Computed values

Q: What does r²SCAN give for In2Ga2AsP3 (R3m) (at 1 GPa)?
A: The lowest optical phonon at the zone centre (negative if imaginary) is 43.74 cm⁻¹.